DFT results

Formula	Symmetry	Case	Method	Energy of formation [eV]
Cd3ZnSSe3	Pm	neutral S-on-Se antisite (site 3 of 3), 32-atom cell, from the pure elements	PBEsol	-0.22